| compound | space group | case | functional | work of adhesion to SrTiO3(001) by r2SCAN [J/m²] |
|---|---|---|---|---|
| rock-salt ThC | Fm-3m | partner: SrTiO3(001) | r2SCAN | 3.10 |